First-principles data

formula  space group  system  functional  remark  dissolution energy from the elemental solute [eV]
hexagonal Rh3 Y7  P63mc  Sc in dilute solid solution  r2SCAN meta-GGA  it replaces Y; with a chemical potential of -0.11 eV for the replaced atom  -0.14